Relaxed structures from a DFT study of Mn on Si's site at the Frank partial of interstitial type in Si (Fd-3m)

They can include metastable forms and reference structures, such as a clean host or a free molecule. Learned potentials proposed many of the starting structures, and made any amorphous part.

The defect in the dipole's cell (MnSi623, charge +1, net moment 4 μB), relaxed in r2SCAN:
624
Lattice="20.0514 -20.3168 -0.0005 20.2121 20.3168 -0.0013 0 0 15.3992" pbc="T T T"
Si 25.356 -12.395 0.02
Si 18.652 -9.755 0.021
Si 14.122 -9.154 0.011
Si 20.901 -9.008 0.037
Si 14.141 -6.764 0.045
Si 25.57 6.793 0.032
Si 18.801 9.016 0.033
Si 25.584 9.185 -0.001
Si 21.049 9.768 0.013
Si 14.333 12.393 0.018
Si 25.372 -10.051 0.051
Si 27.66 -9.528 0.089
Si 27.656 -7.146 0.096
Si 20.932 -6.656 0.07
Si 29.921 -6.564 0.096
Si 23.213 -5.97 0.083
Si 16.376 -5.894 0.065
Si 29.96 -4.167 0.114
Si 23.266 -3.592 0.113
Si 16.392 -3.515 0.112
Si 25.566 -2.907 0.123
Si 11.803 -2.812 0.12
Si 18.672 -2.737 0.115
Si 21.052 2.749 0.11
Si 27.932 2.884 0.097
Si 23.331 3.53 0.096
Si 16.458 3.6 0.129
Si 23.339 5.911 0.054
Si 16.5 5.975 0.091
Si 9.775 6.556 0.125
Si 18.779 6.665 0.069
Si 12.043 7.135 0.109
Si 12.037 9.518 0.089
Si 14.323 10.048 0.052
Si 25.631 -0.487 0.183
Si 18.729 -0.366 0.176
Si 21.009 0.377 0.167
Si 14.17 2.891 0.159
Si 9.757 4.158 0.174
Si 27.896 0.388 0.281
Si 14.18 0.471 0.272
Si 11.916 -0.296 0.425
Si 8.288 -1.338 1.476
Si 31.466 1.5 1.512
Si 5.999 -1.135 1.604
Si 33.683 -1.111 1.669
Si 5.942 1.127 1.666
Si 33.711 1.16 1.679
Si 3.83 1.957 1.75
Si 37.779 1.98 1.75
Si 22.065 18.35 1.741
Si 19.718 -19.146 1.766
Si 6.381 -4.764 1.844
Si 8.5 -3.633 1.843
Si 35.799 -1.949 1.76
Si 22.123 16.008 1.84
Si 19.913 19.158 1.762
Si 24.111 -16.06 1.879
Si 17.551 -15.994 1.853
Si 19.748 -15.203 1.867
Si 26.44 -13.252 1.944
Si 13.101 -13.163 1.886
Si 19.751 -12.87 1.905
Si 15.279 -12.207 1.901
Si 21.987 -12.143 1.923
Si 15.285 -9.854 1.933
Si 10.812 -9.562 1.9
Si 17.512 -9.006 1.95
Si 10.859 -7.184 1.894
Si 33.333 -4.752 1.912
Si 35.626 -4.254 1.877
Si 31.225 3.756 1.896
Si 6.359 4.738 1.903
Si 33.334 4.839 1.863
Si 28.845 7.233 1.897
Si 22.199 9.03 1.941
Si 28.89 9.609 1.898
Si 24.425 9.891 1.922
Si 17.703 12.15 1.918
Si 24.43 12.248 1.888
Si 19.938 12.88 1.898
Si 13.255 13.242 1.95
Si 26.612 13.227 1.869
Si 19.929 15.212 1.858
Si 28.74 -10.445 2.019
Si 22.013 -9.807 1.959
Si 24.29 -9.181 1.978
Si 30.998 -7.496 2.015
Si 24.317 -6.817 2.006
Si 17.531 -6.646 1.986
Si 26.6 -6.204 2.024
Si 12.983 -6.026 1.974
Si 19.794 -5.875 1.998
Si 26.654 -3.797 2.046
Si 12.973 -3.591 2.035
Si 19.832 -3.512 2.033
Si 22.126 -2.785 2.04
Si 15.235 -2.735 2.044
Si 24.5 2.75 2.02
Si 19.895 3.527 2.031
Si 26.749 3.63 2.013
Si 19.923 5.89 1.995
Si 26.731 6.065 1.963
Si 13.109 6.202 2.038
Si 22.185 6.667 1.976
Si 15.391 6.82 2.013
Si 8.695 7.491 2.035
Si 15.411 9.184 1.979
Si 17.687 9.814 1.956
Si 10.957 10.439 2.015
Si 28.939 -3.161 2.072
Si 22.188 -0.409 2.077
Si 24.482 0.348 2.098
Si 17.584 0.42 2.108
Si 17.606 2.796 2.054
Si 10.791 3.152 2.133
Si 13.073 3.795 2.075
Si 15.314 -0.34 2.168
Si 28.964 -0.713 2.285
Si 10.872 0.715 2.426
Si 8.815 -0.069 3.34
Si 30.941 0.171 3.345
Si 5.019 -1.924 3.551
Si 32.542 -1.564 3.622
Si 7.139 1.595 3.588
Si 34.673 1.954 3.612
Si 20.737 -18.342 3.696
Si 2.86 -1.158 3.657
Si 36.814 -1.143 3.681
Si 2.825 1.156 3.676
Si 36.815 1.173 3.691
Si 18.904 18.35 3.693
Si 20.823 -15.999 3.788
Si 23.042 -15.263 3.807
Si 16.471 -15.219 3.788
Si 16.436 -12.897 3.823
Si 23.076 -12.948 3.845
Si 18.648 -12.093 3.836
Si 11.96 -10.215 3.828
Si 9.709 -6.534 3.809
Si 5.176 -4.214 3.76
Si 9.727 -4.144 3.792
Si 32.26 -3.861 3.821
Si 7.439 3.88 3.825
Si 29.974 4.219 3.817
Si 34.516 4.247 3.78
Si 29.987 6.596 3.823
Si 32.129 7.741 3.812
Si 27.741 10.261 3.823
Si 21.05 12.109 3.826
Si 27.784 12.624 3.801
Si 23.262 12.921 3.809
Si 16.615 12.951 3.842
Si 23.22 15.243 3.77
Si 16.641 15.266 3.804
Si 18.857 16.007 3.781
Si 25.358 -12.392 3.87
Si 25.375 -10.048 3.901
Si 18.655 -9.752 3.871
Si 27.662 -9.521 3.94
Si 14.123 -9.154 3.861
Si 20.904 -9.005 3.887
Si 27.661 -7.137 3.949
Si 14.141 -6.764 3.896
Si 20.933 -6.653 3.92
Si 23.214 -5.966 3.933
Si 16.377 -5.893 3.914
Si 27.927 2.854 3.94
Si 23.334 3.527 3.94
Si 23.339 5.91 3.902
Si 16.5 5.975 3.94
Si 18.779 6.665 3.918
Si 25.569 6.795 3.884
Si 18.801 9.017 3.883
Si 25.583 9.187 3.851
Si 12.037 9.519 3.938
Si 21.049 9.768 3.863
Si 14.325 10.044 3.905
Si 14.336 12.386 3.873
Si 29.926 -6.556 3.954
Si 29.948 -4.155 3.989
Si 23.268 -3.589 3.962
Si 16.393 -3.514 3.96
Si 25.56 -2.884 3.976
Si 11.802 -2.812 3.97
Si 18.675 -2.736 3.962
Si 18.74 -0.365 4.016
Si 21.028 0.376 3.999
Si 21.055 2.749 3.956
Si 14.17 2.891 4.008
Si 16.458 3.6 3.977
Si 9.756 4.157 4.024
Si 9.775 6.555 3.975
Si 12.042 7.135 3.959
Si 25.598 -0.461 4.057
Si 14.179 0.471 4.12
Si 27.879 0.328 4.166
Si 11.916 -0.297 4.274
Si 8.283 -1.338 5.327
Si 31.38 1.377 5.38
Si 5.994 -1.135 5.456
Si 5.933 1.127 5.52
Si 33.668 1.163 5.503
Si 19.74 -19.147 5.631
Si 35.834 -1.947 5.615
Si 33.728 -1.102 5.558
Si 3.818 1.955 5.608
Si 37.81 1.983 5.624
Si 22.066 18.348 5.594
Si 19.915 19.158 5.617
Si 24.109 -16.062 5.729
Si 17.559 -15.991 5.708
Si 19.753 -15.201 5.72
Si 13.085 -13.192 5.735
Si 10.859 -7.185 5.745
Si 6.38 -4.763 5.697
Si 33.329 -4.732 5.749
Si 35.625 -4.25 5.725
Si 8.499 -3.633 5.694
Si 31.196 3.678 5.714
Si 33.314 4.8 5.712
Si 24.429 12.25 5.739
Si 19.939 12.88 5.748
Si 26.611 13.228 5.722
Si 19.931 15.212 5.711
Si 22.125 16.007 5.691
Si 26.439 -13.252 5.794
Si 19.754 -12.869 5.757
Si 15.269 -12.223 5.751
Si 21.989 -12.142 5.774
Si 15.278 -9.866 5.783
Si 22.013 -9.807 5.809
Si 10.811 -9.563 5.752
Si 24.289 -9.181 5.828
Si 17.507 -9.013 5.799
Si 17.527 -6.651 5.835
Si 12.983 -6.027 5.824
Si 19.79 -5.878 5.847
Si 6.357 4.738 5.753
Si 19.923 5.89 5.844
Si 26.727 6.055 5.81
Si 22.185 6.666 5.824
Si 28.839 7.236 5.753
Si 22.198 9.029 5.79
Si 15.413 9.181 5.831
Si 28.887 9.611 5.752
Si 17.688 9.813 5.806
Si 24.424 9.893 5.773
Si 17.705 12.149 5.77
Si 13.254 13.256 5.791
Si 28.741 -10.444 5.868
Si 31.001 -7.495 5.868
Si 24.314 -6.817 5.856
Si 26.595 -6.201 5.875
Si 26.637 -3.793 5.899
Si 12.973 -3.592 5.884
Si 19.827 -3.515 5.882
Si 28.915 -3.147 5.943
Si 22.119 -2.786 5.889
Si 15.236 -2.735 5.892
Si 22.163 -0.41 5.932
Si 17.587 0.42 5.949
Si 17.606 2.795 5.902
Si 24.488 2.75 5.872
Si 19.895 3.526 5.878
Si 26.744 3.614 5.86
Si 13.074 3.794 5.924
Si 13.11 6.201 5.886
Si 15.392 6.818 5.863
Si 8.694 7.492 5.884
Si 10.958 10.439 5.865
Si 15.316 -0.341 6.013
Si 24.44 0.352 5.961
Si 10.792 3.151 5.982
Si 28.849 -0.704 6.202
Si 10.876 0.714 6.275
Si 8.819 -0.069 7.186
Si 30.856 0.085 7.229
Si 5.012 -1.923 7.405
Si 7.144 1.595 7.434
Si 32.527 -1.579 7.473
Si 2.852 -1.158 7.515
Si 36.82 -1.142 7.545
Si 2.817 1.156 7.54
Si 36.783 1.173 7.532
Si 34.629 1.945 7.459
Si 20.727 -18.345 7.571
Si 20.821 -16.002 7.643
Si 16.463 -15.227 7.638
Si 5.175 -4.212 7.612
Si 9.728 -4.144 7.642
Si 34.505 4.239 7.632
Si 23.219 15.244 7.623
Si 18.855 16.009 7.632
Si 18.908 18.352 7.552
Si 23.041 -15.264 7.658
Si 16.429 -12.904 7.673
Si 23.074 -12.949 7.696
Si 25.356 -12.394 7.72
Si 18.642 -12.098 7.685
Si 11.958 -10.225 7.678
Si 18.65 -9.757 7.721
Si 14.12 -9.16 7.711
Si 20.899 -9.009 7.736
Si 14.139 -6.769 7.745
Si 9.709 -6.535 7.659
Si 32.252 -3.873 7.671
Si 7.44 3.881 7.673
Si 29.967 4.18 7.654
Si 29.989 6.57 7.665
Si 25.567 6.791 7.732
Si 32.125 7.727 7.662
Si 18.801 9.016 7.734
Si 25.583 9.184 7.7
Si 21.049 9.767 7.713
Si 27.741 10.257 7.677
Si 21.049 12.109 7.677
Si 14.335 12.395 7.718
Si 27.785 12.622 7.653
Si 23.26 12.922 7.66
Si 16.615 12.953 7.692
Si 16.638 15.268 7.654
Si 25.373 -10.05 7.751
Si 27.659 -9.524 7.789
Si 27.656 -7.141 7.797
Si 20.927 -6.658 7.77
Si 29.922 -6.56 7.804
Si 23.206 -5.972 7.783
Si 16.374 -5.897 7.764
Si 29.938 -4.161 7.839
Si 23.253 -3.595 7.814
Si 16.39 -3.517 7.81
Si 25.538 -2.887 7.831
Si 11.804 -2.812 7.82
Si 18.67 -2.739 7.811
Si 21.001 0.376 7.849
Si 21.047 2.748 7.806
Si 27.902 2.834 7.797
Si 23.324 3.53 7.791
Si 16.46 3.598 7.827
Si 23.335 5.911 7.753
Si 16.501 5.973 7.79
Si 9.776 6.555 7.824
Si 18.78 6.664 7.768
Si 12.043 7.134 7.807
Si 12.039 9.516 7.786
Si 14.324 10.049 7.752
Si 25.535 -0.464 7.925
Si 18.724 -0.367 7.866
Si 14.171 2.891 7.857
Si 9.757 4.157 7.873
Si 14.184 0.471 7.969
Si 11.919 -0.297 8.123
Si 27.794 0.309 8.053
Si 8.288 -1.338 9.174
Si 31.356 1.353 9.231
Si 6 -1.135 9.304
Si 33.702 -1.109 9.418
Si 5.947 1.128 9.368
Si 33.64 1.155 9.365
Si 19.688 -19.146 9.492
Si 6.38 -4.762 9.545
Si 8.501 -3.632 9.543
Si 35.813 -1.944 9.471
Si 3.836 1.956 9.454
Si 37.738 1.972 9.497
Si 22.121 16.01 9.542
Si 22.055 18.351 9.452
Si 19.899 19.159 9.483
Si 24.112 -16.06 9.579
Si 17.545 -16 9.562
Si 19.743 -15.208 9.571
Si 26.44 -13.253 9.643
Si 13.08 -13.203 9.586
Si 19.746 -12.876 9.608
Si 15.262 -12.23 9.601
Si 21.982 -12.148 9.624
Si 15.275 -9.872 9.633
Si 10.811 -9.57 9.601
Si 17.502 -9.017 9.649
Si 10.859 -7.19 9.594
Si 33.325 -4.735 9.601
Si 35.62 -4.25 9.575
Si 31.185 3.656 9.558
Si 6.359 4.738 9.602
Si 33.302 4.785 9.565
Si 28.846 7.211 9.603
Si 22.198 9.028 9.641
Si 28.891 9.594 9.601
Si 24.424 9.89 9.622
Si 17.703 12.151 9.621
Si 24.429 12.248 9.588
Si 19.937 12.881 9.599
Si 26.61 13.23 9.571
Si 13.252 13.252 9.642
Si 19.927 15.214 9.562
Si 28.74 -10.446 9.717
Si 22.007 -9.812 9.658
Si 24.284 -9.187 9.677
Si 31.001 -7.505 9.713
Si 24.307 -6.825 9.705
Si 17.522 -6.656 9.685
Si 26.588 -6.21 9.723
Si 12.982 -6.029 9.673
Si 19.784 -5.883 9.698
Si 26.625 -3.803 9.745
Si 12.973 -3.593 9.735
Si 19.819 -3.52 9.733
Si 22.106 -2.791 9.741
Si 15.235 -2.736 9.743
Si 24.472 2.748 9.723
Si 19.894 3.525 9.731
Si 26.728 3.615 9.71
Si 19.923 5.889 9.695
Si 26.723 6.052 9.661
Si 13.111 6.201 9.736
Si 22.185 6.666 9.676
Si 15.393 6.819 9.711
Si 8.695 7.49 9.733
Si 15.412 9.182 9.677
Si 17.687 9.814 9.656
Si 10.958 10.433 9.712
Si 28.9 -3.158 9.788
Si 22.123 -0.414 9.784
Si 24.379 0.35 9.812
Si 17.587 0.419 9.806
Si 17.605 2.795 9.754
Si 10.793 3.152 9.832
Si 13.074 3.794 9.774
Si 15.316 -0.341 9.866
Si 28.824 -0.715 10.044
Si 10.878 0.714 10.124
Si 8.822 -0.071 11.037
Si 30.807 0.095 11.115
Si 5.021 -1.924 11.251
Si 32.487 -1.574 11.334
Si 7.149 1.595 11.286
Si 20.74 -18.344 11.4
Si 2.863 -1.158 11.36
Si 36.773 -1.146 11.418
Si 2.828 1.156 11.377
Si 36.692 1.169 11.415
Si 34.503 1.91 11.381
Si 18.873 18.356 11.413
Si 20.822 -16.002 11.49
Si 23.041 -15.264 11.507
Si 16.446 -15.24 11.489
Si 23.073 -12.95 11.545
Si 16.419 -12.914 11.524
Si 18.633 -12.105 11.536
Si 11.959 -10.228 11.527
Si 9.709 -6.535 11.507
Si 5.176 -4.213 11.46
Si 9.728 -4.144 11.491
Si 32.247 -3.875 11.521
Si 7.441 3.881 11.524
Si 29.975 4.148 11.514
Si 34.485 4.216 11.49
Si 29.998 6.548 11.521
Si 32.123 7.723 11.513
Si 25.583 9.185 11.55
Si 27.741 10.257 11.52
Si 21.049 12.109 11.526
Si 27.785 12.622 11.499
Si 23.261 12.921 11.509
Si 16.611 12.955 11.543
Si 23.219 15.243 11.47
Si 16.634 15.271 11.505
Si 18.849 16.011 11.483
Si 25.355 -12.397 11.568
Si 25.37 -10.053 11.6
Si 18.645 -9.763 11.571
Si 27.657 -9.53 11.637
Si 14.119 -9.162 11.561
Si 20.894 -9.015 11.586
Si 27.653 -7.15 11.644
Si 14.139 -6.77 11.595
Si 20.921 -6.664 11.619
Si 29.921 -6.579 11.647
Si 23.2 -5.98 11.633
Si 16.374 -5.897 11.615
Si 27.892 2.826 11.638
Si 23.326 3.529 11.648
Si 23.336 5.911 11.605
Si 16.5 5.975 11.64
Si 18.78 6.664 11.618
Si 25.568 6.792 11.583
Si 18.801 9.016 11.583
Si 12.038 9.515 11.637
Si 21.049 9.767 11.563
Si 14.324 10.045 11.6
Si 14.333 12.389 11.566
Si 29.935 -4.187 11.669
Si 23.244 -3.605 11.663
Si 16.39 -3.517 11.661
Si 25.528 -2.904 11.678
Si 11.803 -2.812 11.669
Si 18.67 -2.739 11.665
Si 18.726 -0.367 11.726
Si 21.005 0.376 11.717
Si 21.048 2.748 11.661
Si 14.171 2.891 11.708
Si 16.459 3.599 11.677
Si 9.758 4.158 11.723
Si 9.776 6.555 11.674
Si 12.043 7.133 11.658
Si 25.482 -0.484 11.752
Si 27.709 0.303 11.84
Si 14.183 0.471 11.82
Si 11.918 -0.296 11.973
Si 8.29 -1.339 13.024
Si 6.001 -1.135 13.153
Si 5.944 1.127 13.216
Si 19.72 -19.148 13.318
Si 35.733 -1.933 13.339
Si 33.592 -1.123 13.326
Si 33.427 1.141 13.288
Si 31.075 1.21 13.302
Si 3.832 1.956 13.3
Si 37.782 1.975 13.306
Si 22.066 18.348 13.293
Si 19.915 19.157 13.318
Si 24.112 -16.06 13.428
Si 17.55 -15.999 13.405
Si 19.745 -15.206 13.418
Si 13.072 -13.212 13.438
Si 10.811 -9.565 13.448
Si 10.859 -7.186 13.442
Si 6.381 -4.764 13.394
Si 33.325 -4.747 13.447
Si 35.613 -4.247 13.425
Si 8.501 -3.634 13.393
Si 31.172 3.582 13.426
Si 33.277 4.772 13.413
Si 28.847 7.224 13.443
Si 28.89 9.602 13.444
Si 24.43 12.248 13.437
Si 19.937 12.88 13.447
Si 26.612 13.227 13.419
Si 19.928 15.212 13.409
Si 22.123 16.007 13.39
Si 26.439 -13.253 13.493
Si 19.748 -12.874 13.455
Si 15.256 -12.233 13.451
Si 21.983 -12.148 13.472
Si 15.274 -9.873 13.483
Si 22.007 -9.813 13.508
Si 24.283 -9.191 13.527
Si 17.502 -9.017 13.499
Si 17.524 -6.655 13.536
Si 12.982 -6.027 13.523
Si 19.787 -5.882 13.549
Si 6.359 4.738 13.452
Si 19.922 5.89 13.546
Si 26.729 6.057 13.509
Si 22.184 6.667 13.527
Si 22.198 9.029 13.491
Si 15.411 9.184 13.528
Si 17.687 9.813 13.505
Si 24.424 9.891 13.471
Si 17.703 12.149 13.468
Si 13.25 13.245 13.488
Si 28.739 -10.447 13.567
Si 30.998 -7.506 13.565
Si 24.306 -6.829 13.553
Si 26.587 -6.223 13.571
Si 26.631 -3.822 13.587
Si 12.972 -3.592 13.584
Si 19.824 -3.517 13.585
Si 28.907 -3.177 13.602
Si 22.115 -2.79 13.594
Si 15.235 -2.735 13.594
Si 24.488 2.749 13.577
Si 17.604 2.796 13.605
Si 19.894 3.526 13.583
Si 26.744 3.621 13.559
Si 13.074 3.795 13.624
Si 13.11 6.202 13.587
Si 15.392 6.82 13.562
Si 8.694 7.489 13.583
Si 10.957 10.432 13.564
Si 28.858 -0.726 13.68
Si 22.15 -0.413 13.651
Si 15.313 -0.34 13.718
Si 24.423 0.349 13.677
Si 17.583 0.42 13.659
Si 10.792 3.152 13.682
Si 10.876 0.715 13.974
Si 8.821 -0.07 14.887
Si 5.02 -1.924 15.1
Si 7.146 1.595 15.135
Si 34.601 1.936 15.134
Si 20.738 -18.343 15.245
Si 32.335 -1.579 15.229
Si 2.862 -1.158 15.207
Si 36.802 -1.148 15.234
Si 2.827 1.156 15.225
Si 36.762 1.169 15.212
Si 18.895 18.351 15.243
Si 20.823 -16 15.337
Si 16.455 -15.228 15.333
Si 5.176 -4.214 15.309
Si 9.728 -4.144 15.341
Mn 30.402 -0.011 15.335
Si 34.497 4.233 15.323
Si 27.786 12.621 15.348
Si 23.22 15.243 15.32
Si 16.634 15.268 15.35
Si 18.851 16.007 15.329
Si 23.042 -15.263 15.356
Si 16.428 -12.904 15.37
Si 23.074 -12.949 15.394
Si 18.642 -12.097 15.383
Si 11.961 -10.215 15.375
Si 9.71 -6.535 15.357
Si 32.287 -3.89 15.382
Si 7.44 3.881 15.374
Si 30.001 4.208 15.364
Si 29.998 6.589 15.365
Si 32.128 7.742 15.362
Si 27.743 10.257 15.37
Si 21.05 12.109 15.375
Si 23.262 12.921 15.358
Si 16.612 12.953 15.39
